First-principles data

wurtzite aluminium nitride (space group P63mc, No. 186), palladium atom occupying an aluminum lattice site (Pd_Al), charge -1, spin 1, about Cs symmetry, nucleus: Al with 4 N at 1.81 to 1.90 Å, 3.16 Å from the atom with the most spin, mean of 2 alike by PBEsol on HSE06 geometries (remark: the isotropic part lacks core polarization) → isotropic ²⁷Al hyperfine coupling a 2.47 MHz, axial ²⁷Al hyperfine coupling b (A∥ = a + 2b) 0.58 MHz